Simulation summary

r2SCAN+rVV10 on rescaled PBEsol geometries run on Cu in Fm-3m, 2D triangular Cu clusters (N = 10 atoms) adsorbed on the (111) facet, no reconstruction, monatomic height, on regular lattice sites, (6×6) surface cell, bounded by A-type (square microfacet) and B-type (triangular microfacet) steps, respectively (remark: not checked against measurements; includes the corners and the periodic images) finished: island energy difference ΔE (A-type minus B-type steps) = 92.0 meV, energy difference between A-step and B-step islands (E_A − E_B) per atomic spacing of perimeter = 6.8 meV